hydroxylated monoclinic HfO2(-111) surface (2.3 terminal OH/nm², 2.3 bridging OH/nm²), I atom (bonded to Hf of the surface; accepting an H bond from O) of reacted HI (split into I (on Hf) and H (on O)), coverage 0.76 per nm² by r²SCAN+rVV10 (remark: other products may be lower) -> length of the I-Hf bond to the substrate 2.94 angstrom, H···acceptor distance of the hydrogen bond accepted from O 2.81 angstrom, height above the topmost non-hydrogen atom of the adsorbate-free surface 1.3 angstrom
dehydrated amorphous SiO2 surface exposing strained silicon atoms and bearing 1.4 free OH groups per square nanometer, I atom (bonded to Hf; one of 4 alike) of intact adsorbed HfI4, coverage 0.69 per nm² by r²SCAN+rVV10 (remark: one small patch, and a learned potential made the glass; the surface is metastable, as it has a lower form; at best metastable, as a reacted form is lower) -> I-Hf bond distance 2.71 angstrom, height above the topmost non-hydrogen atom of the adsorbate-free surface -1.3 angstrom